* GeSi₃ [R3m]: HSE06@PBE calculated energy gap 1.10 eV
* Ba2TiSnO6 [P4/mmm]: PW91 calculated energy gap 1.84 eV
* tetragonal PbTiO₃, (110) in-plane biaxial strain of +1.6%, no out-of-plane cell relaxation: PBE0 calculated energy gap 3.71 eV
* NaAlTe2 [I4/mcm], +3% uniaxial strain along [100]: HSEsol calculated energy gap 1.96 eV